DFT results

[TM] Ag2InSr2(100) slab [C2/c], 20.5 Å thick: density of states within about 0.2 eV of the Fermi energy = 0.599 states/eV per atom